Simulation summary

crystal	symmetry	system	method	result
Ti4MoC4	I4/m, no. 87	-	AM05	density of states N(E) averaged over approximately EF ± 0.4 eV 0.458 states/eV per atom
Y8GeAs3Te4	R-3m, no. 166	P_Te (site 1 of 2), 1 in 8	DFT (r2SCAN)	density of states N(E) averaged over approximately EF ± 0.4 eV 0.284 states/eV per atom
ScAgGa	P63/mmc, no. 194	-	DFT (PBEsol)	density of states N(E) averaged over approximately EF ± 0.4 eV 0.677 states/eV per atom
B1 CeN	-	P_N, 12.5% P	MS0	density of states N(E) averaged over approximately EF ± 0.4 eV 1.221 states/eV per atom
MgLaPtGe2	I-4m2	Co substituting for Pt, 1 in 5	DFT (PBEsol)	density of states N(E) averaged over approximately EF ± 0.4 eV 0.336 states/eV per atom
Ag4GeSb3	Pm-3m	-	rMS-RPBEl	density of states N(E) averaged over approximately EF ± 0.4 eV 0.482 states/eV per atom
NbFeIr2	P4/mmm, no. 123	Fe_Ir^{×}, 32-atom cell	TM	density of states N(E) averaged over approximately EF ± 0.4 eV 0.748 states/eV per atom; spin polarization ratio near the Fermi energy -19.13 %; total magnetic moment per cell 16.18 μB; maximum local spin moment 2.261 μB
BaAu2Ga2	P4/nmm, no. 129	In_Ga (4-fold site), 1 in 16	DFT (PBEsol)	density of states N(E) averaged over approximately EF ± 0.4 eV 0.536 states/eV per atom
V13Pd3	Amm2, no. 38	Va_V^{×} (site 4 of 7), 32-atom cell	DFT (r2SCAN)	density of states N(E) averaged over approximately EF ± 0.4 eV 1.054 states/eV per atom
HfTiSi	Pnma, no. 62	Ti_i^{×}, 24-atom cell	DFT (PBEsol)	density of states N(E) averaged over approximately EF ± 0.4 eV 0.885 states/eV per atom
Pt5AlSn	P4/mmm, no. 123	-	hybrid DFT (HSE06)	density of states N(E) averaged over approximately EF ± 0.4 eV 0.357 states/eV per atom
Ti5Sn3	P63/mcm, no. 193	Lu_Ti (8-fold site), 1 in 20	DFT (r2SCAN)	density of states N(E) averaged over approximately EF ± 0.4 eV 0.844 states/eV per atom